Calculated properties

compound & theory & crystal density [g/cc] & energy above the convex hull of competing phases [meV/atom] & cohesive energy E$_c$ [eV/atom] & D(E$_F$) [per eV per atom] & experiment \\
\hline
AlB2-type scandium diboride & r2SCAN & 3.67 & -463 & 6.37 & 0.28 & density 3.65 g/cm³ \\